DFT results

compound	space group	case	theory	remark	result
ZrTaPtZn	P4mm, tetragonal	-	GGA-PBE	-	electronic density of states near the Fermi level (within about 0.2 eV) 0.954 states/eV per atom; mean magnitude of the group velocity on the Fermi surface 3.652 10⁵ m/s
MoSSe	-	sheet, on the lattice of GeSSe	r²SCAN	doubtful	electronic density of states near the Fermi level (within about 0.2 eV) 0.377 states/eV per atom
Ca2TiRuO6	P4/mmm	-	GGA-PBE	-	electronic density of states near the Fermi level (within about 0.2 eV) 0.353 states/eV per atom
SrCo2P2	I4/mmm	+0.8% uniaxial strain along [001]	GGA-PBEsol	-	electronic density of states near the Fermi level (within about 0.2 eV) 0.764 states/eV per atom; near-E_F spin polarization 29.19 %; largest single-site spin moment (m_max) 0.288 μ_B; E_strain 0.295 meV per atom
TiMoSi4	Amm2, orthorhombic	-	GGA-PBE	-	electronic density of states near the Fermi level (within about 0.2 eV) 0.590 states/eV per atom
Ge2Ga2Te5	P-3m1, trigonal	-	LDA	-	electronic density of states near the Fermi level (within about 0.2 eV) 0.436 states/eV per atom
Cr3Si-type Mo3Sn	-	-	GGA-PBEsol	-	electronic density of states near the Fermi level (within about 0.2 eV) 0.550 states/eV per atom
InGa2P2Sb	P3m1	-	PBE+D3	-	electronic density of states near the Fermi level (within about 0.2 eV) 0.143 states/eV per atom
Ti3Ta2	P3m1	-	GGA-PBE	-	electronic density of states near the Fermi level (within about 0.2 eV) 1.397 states/eV per atom
hexagonal Co2Ge	P63/mmc	at 5 GPa	GGA-PBEsol	-	electronic density of states near the Fermi level (within about 0.2 eV) 1.028 states/eV per atom
Si3C2Ge	Imm2, orthorhombic	-0.8% [100] uniaxial strain	GGA-PBEsol	-	electronic density of states near the Fermi level (within about 0.2 eV) 0.136 states/eV per atom; axial stress under uniaxial loading (tensile positive) -0.593 GPa
AuAlTe2	R-3m, rhombohedral	-	LDA	-	electronic density of states near the Fermi level (within about 0.2 eV) 0.466 states/eV per atom; mean magnitude of the group velocity on the Fermi surface 7.205 10⁵ m/s
Hf2ZrTiSi4	Pm	+0.75% biaxial strain in the (100) plane	GGA-PBE	-	electronic density of states near the Fermi level (within about 0.2 eV) 0.251 states/eV per atom
TiTaC2	R-3m, rhombohedral	-	GGA-PBEsol	-	electronic density of states near the Fermi level (within about 0.2 eV) 0.295 states/eV per atom; mean magnitude of the group velocity on the Fermi surface 6.799 10⁵ m/s
MoVS2Se2	P-6m2, hexagonal	-	revPBE	-	electronic density of states near the Fermi level (within about 0.2 eV) 0.124 states/eV per atom; near-E_F spin polarization -18.65 %; largest single-site spin moment (m_max) 1.071 μ_B
RhCu3	Cmme, orthorhombic	6 GPa	BLYP	-	electronic density of states near the Fermi level (within about 0.2 eV) 0.737 states/eV per atom